LaZn2GaGe [Cmme], Ni substituting for Ge, 1 in 6; SOGGA; D(E) averaged from about 0.4 eV below to about 0.4 eV above E_F: 0.307 states/eV per atom